DFT results

SrLa$_{2}$P$_{2}$Cl$_{2}$ (Cc), P$_{i}^{0}$ center, 28-site supercell by PBEsol => maximum host-atom displacement 0.423 Å